| compound | space group | system | theory | remark | result |
|---|---|---|---|---|---|
| the reaction cyclo[C(CH2CH3)CH2CH2CH2CH]* → cyclo[C(CH2CH3)CH2CH2CHCH]* + H* on Co(0001) | - | - | rev-vdW-DF2 | - | d_TS(C-H), breaking bond 1.51 angstrom; magnitude of the imaginary vibrational wavenumber at the saddle point, slab kept rigid 852 1/cm; net charge on the adsorbate at the saddle point (Bader partitioning) -0.43 e; zero-point vibrational energy correction to the forward reaction barrier -0.13 eV |
| Ir(111), with a quarter layer of O in fcc hollows (2×2) | - | C atom (in CH3; bonded to 3 H, and to O of the surface) of reacted AlMe2(OiPr) (split into C4H10AlO (on Ir and O) and CH3 (on O)), coverage 0.98 per nm² | r2SCAN ΔSCF on r2SCAN+rVV10 geometries | its lab check passed, but had no case like this; other products may be lower | C 1s core-level binding energy relative to E_F (calibrated against one experimental peak) 285.57 eV |
| gas-phase reaction CoCp(CO)(NCMe) → CoCp(CO) + MeCN | - | NCMe: acetonitrile | a collision-limit estimate on ωB97M(2)//PBE0-D3(BJ) | not checked against measurements; far from the other functionals; a ground state's spin is unsure | upper limit of log10 k∞ (k∞ in s⁻¹) at 200 °C -2.3; upper limit of log10 k∞ (k∞ in s⁻¹) at 300 °C 1.2; upper limit of log10 k∞ (k∞ in s⁻¹) at 400 °C 3.7 |
| an O vacancy in amorphous InGaZnO4 of low density (5.24 g/cm³) | - | 168-atom sample no. 3, Fermi level at the conduction band minimum, against ½O2 | HSE06 | a learned potential made the glass; not checked against measurements; corrected for the glass's own relaxation | ΔE_f of the most stable configuration among the sites, q = +2 1.84 eV |
| InP | - | S at the P position (SP) | HSE06 | this method missed its lab check | q_max (stable charge states) 1 e; lowest value of q among the stable charge states 0.00 e |
| bare (110) face of tungsten | - | reaction C2H3O2* → C2H3O* + O* at a full inhibitor layer of acetic acid (bound by AcOH → C2H3O2* + ½ H2; 7.4 per nm²), 1.48 nm² surface unit cell | RPBE//r2SCAN+rVV10 | r2SCAN+rVV10 missed its lab check on layers' densities and losses | reaction barrier 2.47 eV |
| gas-phase reaction GaH3(PH3) → GaH3 + PH3 | - | - | a collision-limit estimate on ωB97M-V//PBE0-D3(BJ) | not checked against measurements | upper limit of log10 k∞ (k∞ in s⁻¹) at 200 °C 11.4; upper limit of log10 k∞ (k∞ in s⁻¹) at 300 °C 12.1; upper limit of log10 k∞ (k∞ in s⁻¹) at 400 °C 12.7 |
| 4H-SiC | P63mc | Pd at the Si position (PdSi), at the h site of Si, total magnetic moment 2 μ_B for q = 0 and 3 μ_B for q = -1 | DD-r2SCAN + one-dimensional multiphonon theory with HSE06 coupling | from an extrapolated curve; other routes probably dominate; such values missed their lab check badly, and real capture can be far faster | direct NMP hole capture cross section, 300 K, charge state -1 4.2e-21 cm² |
| surface reaction AlH(CH3)2Cl_ads → AlH(CH3)Cl_ads + CH3_ads on Al3Ta(110), Al termination | - | - | RPBE//rev-vdW-DF2 | - | intrinsic activation energy of the surface step, from the adsorbed reactant 0.91 eV |
| bare Mo(110) | - | reaction C6H17N2Si* + H2 → SiMe2(NMe2)2 + H* at a full inhibitor layer of bis(dimethylamino)dimethylsilane (bound by SiMe2(NMe2)2 → SiC6H17N2* + ½ H2; 2.0 per nm²), 1.54 nm² cell | r2SCAN+rVV10 | this method missed its lab check on layers' densities and losses; a barrierless path may exist; a higher saddle may lie on the way | E_TS − E(separated reactants) -0.14 eV; highest barrier measured from an on-path minimum 1.20 eV |
| SrNi3Ge2 | P63/mmc | - | RPBE + Boltzmann transport | the same calculation in r2SCAN missed its lab check | electron mean free path λ along a at 295 K, from the ρλ product and the phonon-limited resistivity 9.23 nm; electron mean free path λ along c at 295 K, from the ρλ product and the phonon-limited resistivity 5.03 nm; a-axis electron mean free path at 295 K (current-weighted average) 9.65 nm; electron mean free path along [001], weighted by contribution to the current, at 295 K 7.06 nm |
| anatase-type TiO2 containing 1 interstitial H and 1 Ti-site Gd for every 8 formula units | - | most stable configuration found, fully relaxed cell, P1 symmetry | PBEsol | not checked against measurements | frequency of the lowest optical mode at Γ in the 25-atom cell without LO-TO splitting 59 1/cm; highest zone-centre optical phonon frequency in the 25-atom cell without LO-TO splitting 3355 1/cm |
| chlorine-passivated (2×1) reconstruction of the germanium (001) surface, outside the reaction site | - | reaction GaCl3(g) → GaCl2* + Cl* (dissociative adsorption) at the two atoms of one dimer (bare Ge and bare Ge), surface cell area 2.56 nm² | transition-state theory on r2SCAN+rVV10 | this method missed its lab check on barriers; a higher saddle may lie on the way; a lower path may exist; the saddle covers only a later part of the step | log10[k(300 °C)/s⁻¹], starting from the first state of the path 12.1; log10[k(400 °C)/s⁻¹], starting from the first state of the path 12.2; log10[k(500 °C)/s⁻¹], starting from the first state of the path 12.2 |
| adsorbed cyclo-CH2CH2CH2CH2CH2 on the (111) surface of copper | - | - | r2SCAN+rVV10//rev-vdW-DF2 | the same calculation in rev-vdW-DF2 missed its lab check | E_ad (negative = bound) -0.58 eV; E_form using CH4 gas and H2 gas as references 3.35 eV |
| isolated neutral Be–Kr atom pair | - | lowest electronic state found, relative to the separated-atom limit | scalar-relativistic Hartree-Fock | not checked against measurements | two-body interaction energy at 2.4 Å separation 1.063 eV; two-body interaction energy at 2.6 Å separation 0.733 eV; two-body interaction energy at 2.8 Å separation 0.494 eV; two-body interaction energy at 3 Å separation 0.325 eV; two-body interaction energy at 3.25 Å separation 0.187 eV; two-body interaction energy at 3.5 Å separation 0.105 eV |
| amorphous 5:1:3 indium-gallium-zinc oxide | - | In atom (bonded to 6 O; 3.86 Å from the defect) at an O vacancy (charge +2; the missing O was bonded to 3 In; nearest metals In at 2.1 Å, In at 2.4 Å, In at 2.5 Å, Ga at 3.1 Å and Zn at 3.5 Å) | r2SCAN | not checked against measurements; a learned potential made the glass; without the cell's charged background, about 0.2 eV higher per unit of positive charge; with the core hole its sign may differ | initial-state In 1s binding energy relative to the average for indium in the defect-free film 0.10 eV; In 1s binding energy shift without final-state effects, relative to the same atom in the absence of the defect 0.29 eV |